## TiN(111), with a full layer of O in the places of the next N, and H on one O in three, carrying the product of O-H* + MoO2Cl2 → O-MoO2Cl* + HCl, reaction MoO2Cl* + H2 → MoHO2* + HCl, 0.93 nm² supercell, gas pressure 10 Pa
transition-state theory on optB88-vdW//r²SCAN+rVV10 results
remark: not checked against measurements; a structure isn't fully relaxed; with estimated vibrations
log10 of the reverse rate constant in s⁻¹ (250 °C): 8.9
log10 of the reaction probability per collision (250 °C): -18.5

## bare W(110), reaction Mo(PhEt)2 → C16H19Mo* + H* (by C-H scission; Mo(PhEt)2 = bis(ethylbenzene)molybdenum) at a full inhibitor layer of bis(dimethylamino)dimethylsilane (bound by SiMe2(NMe2)2 → SiC4H12N* + C2H6N*; 1.3 per nm²), less one molecule per cell,, 1.48 nm² cell, gas at 10 Pa
transition-state theory on optB88-vdW//r²SCAN+rVV10 results
remark: not checked against measurements; with estimated vibrations
log10 of the reverse rate constant in s⁻¹ (250 °C): 3.6

## Ru(0001) (clean surface), reaction Ru(PhEt)(Et-chd) → Ru(PhEt)* + Et-chd* (Ru(PhEt)(Et-chd) = (1-ethyl-1,4-cyclohexadiene)(ethylbenzene)ruthenium) at a full inhibitor layer of (dimethylamino)trimethylsilane (bound by SiMe3(NMe2) → SiC5H14N* + ½ H2; 1.9 per nm²), 1.57 nm² supercell, gas pressure 10 Pa
transition-state theory on optB88-vdW//r²SCAN+rVV10 results
remark: not checked against measurements; a spectator ligand has slipped on or left its metal; from a constrained structure, not a true saddle; the inhibitors move aside, over an unknown barrier; with estimated vibrations
log10 of the reverse rate constant in s⁻¹ (250 °C): -14.3

## amorphous HfO₂ surface bearing 6.7 OH groups per nm², reaction [C6H13S]* + Hf(NMe2)4 → NMe2* + [C6H13S]Hf(NMe2)3 (Hf(NMe2)4 = tetrakis(dimethylamido)hafnium) at a full inhibitor layer of hexanethiol (bound by HexSH + OH* → C6H13S* + H2O; 4.2 per nm²), less one molecule per cell,, 1.19 nm² supercell, gas pressure 10 Pa
transition-state theory on ωB97M-V//r²SCAN+rVV10 results
remark: not checked against measurements; from a constrained structure, not a true saddle; in the adsorbed product the ligand only bridges to the surface; one patch of a glass that a learned potential made; the constraint may raise the top; with estimated vibrations
log10 of the reverse rate constant in s⁻¹ (250 °C): 9.2

## Cu(111) (clean surface), reaction RuO4 → RuO3* + O* at a full inhibitor layer of butanethiol (bound by BuSH → C4H9S* + ½ H2; 6.1 per nm²), 1.48 nm² supercell, gas pressure 10 Pa
transition-state theory on r²SCAN+rVV10 results
remark: not checked against measurements; from a constrained structure, not a true saddle; includes a rearrangement of the surface; the inhibitors move aside, over an unknown barrier; the top may be a constrained point on the way into the layer; with estimated vibrations
log10 of the reverse rate constant in s⁻¹ (250 °C): -8.8
log10 of the reaction probability per collision (250 °C): -6.3

## amorphous Al₂O₃ surface bearing 7.2 OH groups per nm², reaction O-H* + Mo(NtBu)2(NMe2)2 → O-Mo(NtBu)2(NMe2)* + HNMe2 (Mo(NtBu)2(NMe2)2 = bis(tert-butylimido)bis(dimethylamido)molybdenum) at a full inhibitor layer of bis(dimethylamino)dimethylsilane (bound by SiMe2(NMe2)2 + H* → SiC4H12N* + C2H7N; 1.8 per nm²), 1.11 nm² supercell, gas pressure 10 Pa
transition-state theory on rev-vdW-DF2//r²SCAN+rVV10 results
remark: not checked against measurements; an unconfirmed saddle; one patch of a glass that a learned potential made; the slab has a lower form; with estimated vibrations
log10 of the reverse rate constant in s⁻¹ (250 °C): 10.4
log10 of the reaction probability per collision (250 °C): -18.3